Computed values

polar orthorhombic (Pca21) ZrO2 with Ce on 6.25% of the cation sites, (001) film at 0% biaxial strain, one quasi-random Zr30Ce2O64 cell, single domain, axis 1 the long one and 3 along the polarization as counted from fluorite; DFT-LDA (remark: not checked against measurements); e33 piezoelectric coefficient: -1.89 C m⁻²; e31 piezoelectric coefficient: -1.12 C m⁻²; e32 piezoelectric coefficient: -1.72 C m⁻²; e15 piezoelectric coefficient: -0.13 C m⁻²; e24 piezoelectric coefficient: 0.78 C m⁻²
wurtzite GaN with La on 16.7% of the cation sites, (0001) film at -3% biaxial strain, one quasi-random Ga40La8N48 cell, single domain; DFT-LDA (remark: not checked against measurements); e33 piezoelectric coefficient: 0.59 C m⁻²; e31 piezoelectric coefficient: -0.78 C m⁻²; e15 piezoelectric coefficient: -0.69 C m⁻²; e31,f piezoelectric coefficient of a substrate-clamped film: -1.01 C m⁻²
Ge-doped polar orthorhombic (Pca2_1) ZrO2 with Ge on 6.25% of cation sites, the dopants filling adjacent cation planes normal to the polar phase's c axis in turn, fully relaxed Zr30Ge2O64 supercell, single-domain, x_1 along the long axis and x_3 along P, with P referenced to fluorite; DFT-LDA (remark: not checked against measurements); e33 piezoelectric coefficient: -1.87 C m⁻²; e31 piezoelectric coefficient: -1.61 C m⁻²; e32 piezoelectric coefficient: -2.15 C m⁻²; e15 piezoelectric coefficient: -0.38 C m⁻²; e24 piezoelectric coefficient: 1.02 C m⁻²
wz-ZnO:Li,In with 8.33% Li and 8.33% In as percentages of all cation sites, 0 GPa, Zn40Li4In4O48 quasirandom supercell, single configuration, one polar domain; r²SCAN+rVV10 (remark: not checked against measurements); e33 piezoelectric coefficient: 1.39 C m⁻²; e31 piezoelectric coefficient: -0.74 C m⁻²; e15 piezoelectric coefficient: -0.53 C m⁻²; e31,f piezoelectric coefficient of a substrate-clamped film: -1.56 C m⁻²
wurtzite Al0.75Sc0.25N with Ga on 8.33% of the cation sites, (0001) film at -2% biaxial strain, one quasi-random Al32Sc12Ga4N48 cell, single domain; DFT-LDA (remark: not checked against measurements); e33 piezoelectric coefficient: 1.69 C m⁻²; e31 piezoelectric coefficient: -0.79 C m⁻²; e15 piezoelectric coefficient: -0.45 C m⁻²; e31,f piezoelectric coefficient of a substrate-clamped film: -1.59 C m⁻²
wz-AlN:Zn,Ti with 16.7% Zn and 16.7% Ti as percentages of all cation sites, (0001) film, -3% epitaxial strain, one Al32Zn8Ti8N48 SQS supercell, single-domain state; r²SCAN+rVV10 (remark: not checked against measurements); e33 piezoelectric coefficient: 0.88 C m⁻²; e31 piezoelectric coefficient: -0.71 C m⁻²; e15 piezoelectric coefficient: -0.44 C m⁻²; e31,f piezoelectric coefficient of a substrate-clamped film: -1.01 C m⁻²
yttrium-doped Hf0.5Zr0.5O2 in the polar Pca2_1 phase, Y on 6.25% of cation sites with compensating V_O on 1.56% of O sites, (111) film with εxx = εyy = +1% in the film plane, one quasirandom Hf15Zr15Y2O63 supercell, monodomain, index 1 for the long axis, index 3 for the polarization direction relative to fluorite; r2SCAN meta-GGA (remark: not checked against measurements); e33 piezoelectric coefficient: -1.15 C m⁻²; e31 piezoelectric coefficient: -1.92 C m⁻²; e32 piezoelectric coefficient: -1.62 C m⁻²; e15 piezoelectric coefficient: -0.31 C m⁻²; e24 piezoelectric coefficient: 0.65 C m⁻²
polar orthorhombic (Pca2_1) ZrO2, Al on 3.12% of cation sites, Gd on 3.12% of cation sites, compensating O vacancies on 1.56% of O sites, cell and ions relaxed to zero stress, single Zr30AlGdO63 SQS cell, single-domain state, 1 along the long axis, 3 along P measured from the fluorite phase; r2SCAN meta-GGA (remark: not checked against measurements); e33 piezoelectric coefficient: -1.50 C m⁻²; e31 piezoelectric coefficient: -1.92 C m⁻²; e32 piezoelectric coefficient: -1.76 C m⁻²; e15 piezoelectric coefficient: -0.25 C m⁻²; e24 piezoelectric coefficient: 0.82 C m⁻²
strontium-doped ZrO2 in the polar Pca2_1 phase, Sr on 3.12% of cation sites with compensating V_O on 1.56% of O sites, (111) film with εxx = εyy = +2% in the film plane, one quasirandom Zr31SrO63 supercell, monodomain, index 1 for the long axis, index 3 for the polarization direction relative to fluorite; DFT-LDA (remark: not checked against measurements); e33 piezoelectric coefficient: -1.44 C m⁻²; e31 piezoelectric coefficient: -1.18 C m⁻²; e32 piezoelectric coefficient: -1.84 C m⁻²; e15 piezoelectric coefficient: -0.21 C m⁻²; e24 piezoelectric coefficient: 0.79 C m⁻²
wz-AlN:Sr,Si with 12.5% Sr and 12.5% Si as percentages of all cation sites, 0 GPa, Al36Sr6Si6N48 quasirandom supercell, single configuration, one polar domain; DFT (PBEsol) (remark: not checked against measurements); e33 piezoelectric coefficient: 1.16 C m⁻²; e31 piezoelectric coefficient: -0.45 C m⁻²; e15 piezoelectric coefficient: -0.39 C m⁻²; e31,f piezoelectric coefficient of a substrate-clamped film: -0.83 C m⁻²
polar orthorhombic (Pca21) ZrO2 with Ga on 3.12% of the cation sites and F on 1.56% of the anion sites, cell and ions relaxed to zero stress, single Zr31GaO63F SQS cell, single-domain state, 1 along the long axis, 3 along P measured from the fluorite phase; r²SCAN+rVV10 (remark: not checked against measurements); e33 piezoelectric coefficient: -1.71 C m⁻²; e31 piezoelectric coefficient: -1.91 C m⁻²; e32 piezoelectric coefficient: -1.96 C m⁻²; e15 piezoelectric coefficient: -0.33 C m⁻²; e24 piezoelectric coefficient: 0.74 C m⁻²
wurtzite Al0.67Sc0.33N containing 8.33 at.% yttrium relative to total cations, (0001) film, +3% epitaxial strain, one Al28Sc16Y4N48 SQS supercell, single-domain state; r2SCAN meta-GGA (remark: not checked against measurements; functionals disagree widely); e33 piezoelectric coefficient: 3.62 C m⁻²
polar orthorhombic (Pca21) Hf0.5Zr0.5O2 with Zn on 3.12% of the cation sites and compensating vacancies on 1.56% of the O sites, (111) film at 0% biaxial strain, one quasi-random Zr16Hf15ZnO63 cell, single domain, axis 1 the long one and 3 along the polarization as counted from fluorite; DFT (PBEsol) (remark: not checked against measurements); e33 piezoelectric coefficient: -1.34 C m⁻²; e31 piezoelectric coefficient: -1.52 C m⁻²; e32 piezoelectric coefficient: -1.60 C m⁻²; e15 piezoelectric coefficient: -0.22 C m⁻²; e24 piezoelectric coefficient: 0.68 C m⁻²
wurtzite AlN with Ca on 12.5% of the cation sites and compensating vacancies on 4.17% of the N sites, stress-free, one quasi-random Al42Ca6N46 cell, single domain; r²SCAN+rVV10 (remark: not checked against measurements); e33 piezoelectric coefficient: 1.69 C m⁻²; e31 piezoelectric coefficient: -0.64 C m⁻²; e15 piezoelectric coefficient: -0.41 C m⁻²; e31,f piezoelectric coefficient of a substrate-clamped film: -1.26 C m⁻²
wz-AlN:Be,Si with 25% Be and 25% Si as percentages of all cation sites, 0 GPa, Al24Be12Si12N48 quasirandom supercell, single configuration, one polar domain; DFT (PBEsol) (remark: not checked against measurements); e33 piezoelectric coefficient: 1.23 C m⁻²; e31 piezoelectric coefficient: -0.41 C m⁻²; e15 piezoelectric coefficient: -0.22 C m⁻²; e31,f piezoelectric coefficient of a substrate-clamped film: -0.74 C m⁻²
wurtzite GaN in which Mg replaces 8.33% of the cations and O replaces 8.33% of the anions, 0 GPa, Ga44Mg4N44O4 quasirandom supercell, single configuration, one polar domain; r²SCAN+rVV10 (remark: not checked against measurements); e33 piezoelectric coefficient: 0.88 C m⁻²; e31 piezoelectric coefficient: -0.47 C m⁻²; e15 piezoelectric coefficient: -0.33 C m⁻²; e31,f piezoelectric coefficient of a substrate-clamped film: -0.71 C m⁻²